We ran DFT-PBEsol on cubic niobium-three-tin (P = 9 GPa) and found that its DOS within ~0.2 eV of E_F is 1.388 states/eV per atom. We ran r2SCAN+rVV10 on a sheet of TaTeSe and found that its DOS within ~0.2 eV of E_F is 0.837 states/eV per atom. We ran WC on cubic CoTi intermetallic (space group Pm-3m, No. 221) (constrained to the CoAl lattice) and found that its DOS within ~0.2 eV of E_F is 1.184 states/eV per atom and its ⟨v_F⟩ is 3.637 10⁵ m/s. When orthorhombic Hf2Ti3C2N3 (space group Imm2, No. 44) ((001) biaxial strain, ε = +1%) is calculated with DFT-PBEsol, the DOS within ~0.2 eV of E_F is 0.343 states/eV per atom.